Computed values

According to r2SCAN meta-GGA, a (10-1) slab of Na2CeO3 (C2/m) has an ionization energy of 4.55 eV. At the r2SCAN meta-GGA level, a (0001) slab of CsRbSn2O3 (R-3m) shows an ionization energy of 2.66 eV. According to r2SCAN meta-GGA, a (10-10) slab of BeAl2O4 (R-3) has an ionization energy of 6.39 eV. According to r2SCAN meta-GGA, a (001) slab of ordered In0.5Al0.5Cl2 (P21/c) has an ionization energy of 7.29 eV. At the r2SCAN meta-GGA level, the (0001) surface of PbO2 (R-3m) shows an ionization energy of 8.06 eV. At the r²SCAN+rVV10 level, a (100) slab of In2Ti3O7 (P21/m) shows an ionization energy of 4.51 eV. According to r²SCAN+rVV10, a (010) slab of B5As3S3 (Cc) has an ionization energy of 5.45 eV. According to r²SCAN+rVV10, a (01-12) slab of GaF3 (R-3c) has an ionization energy of 10.11 eV. At the r2SCAN meta-GGA level, a (001) slab of Ba2HfO4 (I4/mmm) shows an ionization energy of 3.82 eV. According to r2SCAN meta-GGA, a (100) slab of ThHf5N8 (P4332) has an ionization energy of 4.17 eV. According to r²SCAN+U, a (110) slab of NiNb2O6 (P42/mnm) has an ionization energy of 7.00 eV. At the r2SCAN meta-GGA level, a (501) slab of Hf3Sn7O20 (P2/m) shows an ionization energy of 7.71 eV.